1. Ir2ZnGa [P4/mmm]: r²SCAN bulk modulus 243 GPa
2. ErPtSn [P-62m]: r²SCAN mean Bader basin volume (Er) 15.5 Å³, mean Bader basin volume (Pt) 26.2 Å³, mean Bader basin volume (Sn) 21.7 Å³
3. Cs2LiCeF6 [Fm-3m]: r2SCAN+U shifted to the HSE06 gap refractive index at long wavelengths 1.51, electronic permittivity 2.28, refractive index at 589 nm 1.52, Abbe number 97, onset of direct absorption at 1 per μm 6.62 eV, theoretical onset above band gap 1.54 eV
4. CsKNaBi [P-3m1]: r2SCAN+rVV10 formation energy -0.5 eV/atom
5. CsLaCo2Br8 [R-3]: r2SCAN+U+rVV10 nearest neighbours (Co–Br) 2.34 Å, nearest neighbours (La–Br) 2.95 Å, nearest neighbours (Cs–Br) 3.86 Å
6. Mn3Sb5O9I3 [P-1]: r2SCAN+U+rVV10 largest spin moment within a sphere 4.15 μB
7. Ca4Pt3Ag [R-3m]: r²SCAN theoretical band gap with spin-orbit coupling 0.00 eV
8. LaPd4GaAl2 [R-3m]: r²SCAN mean Bader charge (La) 1.58 e, mean Bader charge (Pd) -1.35 e, mean Bader charge (Ga) 0.58 e, mean Bader charge (Al) 1.62 e